O₂Sn (space group I4/m), applied [100]–[001] shear of +3.38%
functional: rigid-ion Morse (force field)
strain energy: 4.159 meV/atom
stress in shear: 2.617 GPa

GeSb₂Te₄ (space group R3̄m), (0001) in-plane biaxial strain of +1.5%
functional: DFT-r2SCAN
remark: doubtful
strain energy: 2.857 meV/atom

MgPbSe₂Sn₃Te₃ (space group Amm2), (001) in-plane biaxial strain of +1%
functional: PET-OMat-S (machine-learned potential)
strain energy: 1.883 meV/atom
average in-plane stress (tensile positive): 0.960 GPa

Co₃CuZr₈ (space group C222), biaxially strained by +1% in the (010) plane, cell otherwise fixed
functional: EAM (force field)
strain energy: 3.152 meV/atom
average in-plane stress (tensile positive): 2.695 GPa

Bi₂FeO₆Sr (space group R3), ε_[0001] = +1%, uniaxial
functional: PET-OMat-S (machine-learned potential)
strain energy: 0.459 meV/atom
axial stress under uniaxial loading (tensile positive): 0.913 GPa

S₂Sc₂Se (space group Immm), applied [001]–[100] shear of +3%
functional: DFT-r2SCAN
strain energy: 2.993 meV/atom
stress in shear: 1.394 GPa

NaSe₂Tb (space group R3̄m), (112̄0) in-plane biaxial strain of -1.5%
functional: MACE-MPA-0 (machine-learned potential)
strain energy: 2.926 meV/atom
average in-plane stress (tensile positive): -1.216 GPa

NiSiP2 (space group P-4m2), +1% biaxial strain in the (001) plane, other dimensions held
functional: MACE-MPA-0 (machine-learned potential)
strain energy: 1.537 meV/atom
average in-plane stress (tensile positive): 1.445 GPa

Zn3CdGa2N2O4 (space group P1), -1.5% uniaxial strain along [100]
functional: PET-MAD-S 1.6 (machine-learned potential)
strain energy: 1.722 meV/atom
axial stress under uniaxial loading (tensile positive): -2.929 GPa

MnCo4In3 (space group R-3m), +1.5% biaxial strain in the (0001) plane
functional: PET-OMat-S (machine-learned potential)
strain energy: 5.389 meV/atom
average in-plane stress (tensile positive): 3.916 GPa

MoPd8 (space group I4/mmm), -0.75% biaxial strain in the (001) plane
functional: DFT-r2SCAN
strain energy: 0.984 meV/atom
average in-plane stress (tensile positive): -1.592 GPa

Ga₃Zn (space group P4/mmm), ε_[110] = +0.5%, uniaxial
functional: DFT-r2SCAN
remark: doubtful
strain energy: 0.151 meV/atom

SC16 AsGa (space group Pa3̄), (001) in-plane biaxial strain of +2.4%
functional: PBEsol+D3
strain energy: 10.08 meV/atom
average in-plane stress (tensile positive): 3.072 GPa

Hg₂P₄Sr₃ (space group C2/m), (010) in-plane biaxial strain of +1%
functional: DFT-r2SCAN
strain energy: 1.452 meV/atom
average in-plane stress (tensile positive): 0.990 GPa

Ca₂MoO₈Se (space group I4̄), applied [110]–[001] shear of +1.8%
functional: DFT-r2SCAN
strain energy: 0.528 meV/atom
stress in shear: 0.719 GPa

ordered chalcopyrite P₂SnZn, (110) in-plane biaxial strain of +1%
functional: PBEsol+D3
strain energy: 2.280 meV/atom
average in-plane stress (tensile positive): 1.598 GPa